## 3R-CuInO2
PBEsol results
unit-cell parameter a: 3.309 Å
c-axis lattice parameter: 17.26 Å
lab value: a = 3.292, c = 17.388 Å (delafossite)

## wurtzite InSb(10-10) surface in P63mc, #186, 4.0 Å film
PBEsol results
γ_surf: 0.35 J/m²

## MnCrGe2 in Fm-3m, (110) surface, 8.2 Å film
PBE results
net magnetization: 0.91 μB per atom

## Ti2HfCN2 in P-3m1
r2SCAN results
unit-cell parameter a: 3.116 Å
c-axis lattice parameter: 7.512 Å

## Fe5Co in Cmmm, (010) surface, 8.0 Å film
r2SCAN results
remark: doubtful: it includes the strain energy of another functional's geometry
γ_surf: 2.55 J/m²

## Ruddlesden-Popper Rb2CdCl4
MS2 results
formation energy from the elements: -1.70 eV/atom

## YIn2N3 in Immm, (010) surface, 4.8 Å film
PBEsol results
mean distance to the closest neighbouring atom: 2.308 Å
distance between the top and bottom atomic planes of the slab: 2.449 Å
shortest interatomic distance: 2.308 Å

## TaAs, slab cut parallel to the (100) plane, about 9 Å thick, with Ge for the outermost As
SCAN results
work function Φ: 4.76 eV

## ZnSnO2 in Pm, #6, substitutional N impurity at the O site (3-fold site), 25% N
PBE results
unit-cell parameter a: 3.391 Å
lattice parameter b: 3.525 Å
c-axis lattice parameter: 5.017 Å
average distance from the dopant site to its 3 nearest neighbors: 2.087 Å
volumetric strain based on volume per atom: -4.875 %

## GaSb in P3m1, #156, substitutional Pb impurity at the Ga site, 1 in 18
PET-OMAD-S (machine-learned potential) results
substitution energy E_sub: 0.88 eV

## Bi2Sb2Se3Te3 in Cm, sheet, 1 layer
PBE+D3(BJ) results
remark: doubtful
directionally averaged hole effective mass (harmonic mean): 0.615 m_e

## Sc3In2N5 in I4/mmm, #139
PBEsol results
formation energy from the elements: -1.14 eV/atom

## Sn2SSe in P21/m, #11
GLLB-SC results
effective mass of electrons: 0.22 m_e

## YAl3N4 in Cm, (010) surface, 4.9 Å film
HSE06@PBE results
E_vac − E_VBM: 5.15 eV

## wurtzite BeO, substitutional Li impurity at the Be site, under +2.4% of biaxial strain in the (0001) plane, 6.25% Li
revPBE+D3(BJ) results
M_tot per cell: 0.913 Bohr magnetons
largest on-site spin moment: 0.229 Bohr magnetons

## Cd3Hg3Se2STe3 in Cm, #8
PBEsol results
volume per atom: 30.8 Å³/atom